Cd3HgZn2S6 (space group P3m1) / PET-MAD-S 1.6 (machine-learned potential) / C$_{44}$ 15.66 GPa / Poisson's ratio (Voigt–Reuss–Hill average) 0.366 / isotropic aggregate V$_P$ 4.137 km/s / polycrystalline transverse sound velocity 1.902 km/s / θ$_D$ from elastic constants 222.7 K
SrAl$_2$SnO$_6$ (space group P4/mmm, No. 123) / rigid-ion Morse (force field) / C$_{44}$ 109.4 GPa / Poisson's ratio (Voigt–Reuss–Hill average) 0.335
ThBi (space group Pm-3m) / DFT-PBEsol / C$_{44}$ 36.65 GPa / Poisson's ratio (Voigt–Reuss–Hill average) 0.346 / isotropic aggregate V$_P$ 3.102 km/s / polycrystalline transverse sound velocity 1.504 km/s / θ$_D$ from elastic constants 163.1 K
Ti$_3$Co$_3$Ge$_2$Si (space group P$\bar{6}$, No. 174) / SevenNet-l3i5 (machine-learned potential) / C$_{44}$ 73.82 GPa / Poisson's ratio (Voigt–Reuss–Hill average) 0.338 / isotropic aggregate V$_P$ 5.854 km/s / polycrystalline transverse sound velocity 2.895 km/s / θ$_D$ from elastic constants 406.4 K
InAl2P2N (space group P3m1) / r2SCAN+D3(BJ)-ATM (remark: doubtful: the cell is unstable against strain in DFT) / C$_{44}$ 39.03 GPa / Poisson's ratio (Voigt–Reuss–Hill average) 0.352 / H$_V$ (empirical estimate) 4.837 GPa / isotropic aggregate V$_P$ 6.179 km/s / polycrystalline transverse sound velocity 2.952 km/s / θ$_D$ from elastic constants 374.2 K
Mg$_2$Mn$_2$N (space group P4/mmm, No. 123) / PET-OMat-S (machine-learned potential) (remark: not the ground state) / C$_{44}$ 61.90 GPa / Poisson's ratio (Voigt–Reuss–Hill average) 0.206 / isotropic aggregate V$_P$ 5.628 km/s / polycrystalline transverse sound velocity 3.424 km/s / θ$_D$ from elastic constants 465.3 K
Ru$_2$RhNi (space group P3m1, No. 156) / PET-OMat-S (machine-learned potential) / C$_{44}$ 92.86 GPa / Poisson's ratio (Voigt–Reuss–Hill average) 0.296 / isotropic aggregate V$_P$ 5.977 km/s / polycrystalline transverse sound velocity 3.215 km/s / θ$_D$ from elastic constants 451.7 K
ordered In$_{0.25}$Ga$_{0.25}$Al$_{0.5}$P (space group P$\bar{4}$m2, No. 115) / MACE-MPA-0+D3(BJ) (machine-learned potential) / C$_{44}$ 53.76 GPa / Poisson's ratio (Voigt–Reuss–Hill average) 0.307 / H$_V$ (empirical estimate) 6.051 GPa / isotropic aggregate V$_P$ 6.415 km/s / polycrystalline transverse sound velocity 3.388 km/s / θ$_D$ from elastic constants 405.2 K
HgZn2SeTe2 (space group I-4m2) / DFT-PBE / C$_{44}$ 23.68 GPa / Poisson's ratio (Voigt–Reuss–Hill average) 0.315 / isotropic aggregate V$_P$ 3.314 km/s / polycrystalline transverse sound velocity 1.723 km/s / θ$_D$ from elastic constants 185.4 K
Ti$_4$CP (space group I$\bar{4}$m2, No. 119) / SevenNet-l3i5 (machine-learned potential) / C$_{44}$ 26.89 GPa
Ga$_3$As$_2$Sb (space group P3m1, No. 156) / PET-OMAD-S (machine-learned potential) / C$_{44}$ 30.64 GPa / Poisson's ratio (Voigt–Reuss–Hill average) 0.249 / H$_V$ (empirical estimate) 5.141 GPa / isotropic aggregate V$_P$ 4.340 km/s / polycrystalline transverse sound velocity 2.509 km/s / θ$_D$ from elastic constants 285.1 K
rutile-type ruthenia / PET-OMat-S (machine-learned potential) / C$_{44}$ 115.8 GPa
Pb$_2$NbTiO$_6$ (space group R3m, No. 160) / SevenNet-l3i5 (machine-learned potential) / C$_{44}$ 49.16 GPa / Poisson's ratio (Voigt–Reuss–Hill average) 0.302 / isotropic aggregate V$_P$ 4.841 km/s / polycrystalline transverse sound velocity 2.580 km/s / θ$_D$ from elastic constants 362.4 K
YSc$_2$InN$_4$ (space group P4/mmm, No. 123) / DFT (LDA) / C$_{44}$ 126.1 GPa / Poisson's ratio (Voigt–Reuss–Hill average) 0.234 / isotropic aggregate V$_P$ 7.933 km/s / polycrystalline transverse sound velocity 4.674 km/s / θ$_D$ from elastic constants 671.3 K
Ga3PAs2 (space group P3m1), on the lattice of In3PAs2 / GFN1-xTB (tight binding) / C$_{44}$ 22.65 GPa / Poisson's ratio (Voigt–Reuss–Hill average) 0.159 / isotropic aggregate V$_P$ 3.861 km/s / polycrystalline transverse sound velocity 2.459 km/s / θ$_D$ from elastic constants 266.6 K
SnSi3 (space group R-3m) / DFT-PBEsol / C$_{44}$ 39.44 GPa / Poisson's ratio (Voigt–Reuss–Hill average) 0.254 / H$_V$ (empirical estimate) 6.662 GPa / isotropic aggregate V$_P$ 6.084 km/s / polycrystalline transverse sound velocity 3.492 km/s / θ$_D$ from elastic constants 404.4 K